Calculated properties

compound, symmetry, case, theory, "distance from the Mn atom to its nearest neighbour, O (charge 0) [Å]", displacement of the Mn atom from the lattice site (charge 0) [Å], "distance from the Mn atom to its nearest neighbour, O (charge -1) [Å]", displacement of the Mn atom from the lattice site (charge -1) [Å]
Aurivillius-phase Bi₂O₉SrTa₂, Cmc2₁, Mn at the Bi position, HSE06 hybrid DFT, 1.87, 1.26, 2.08, 0.31